Calculated properties

metal-ferroelectric-metal stack of (001)-oriented Pca2_1 ZrO2 and Co-terminated CoSi2(001) at zero bias, 8 cation planes thick, fluorite-type CoSi2 strained to fit the film, abrupt single-domain model, polarization counted from cubic fluorite, polarized from bottom to top, with one O moved from the film's outermost layer into the electrode at the bottom interface, one per 53 Å², neutral cell; r2SCAN+rVV10 (remark: not checked against measurements); distance of the closest zirconium atom from the vacancy site in the optimised geometry: 2.01 angstrom; distance of the closest silicon atom from the vacancy site in the optimised geometry: 2.39 angstrom; distance of the closest oxygen atom from the vacancy site in the optimised geometry: 2.30 angstrom; distance of the closest cobalt atom from the vacancy site in the optimised geometry: 1.83 angstrom; distance of the migrated O to its nearest Si in the relaxed structure: 1.68 angstrom; distance from the moved O to the nearest O (after relaxation): 2.49 Å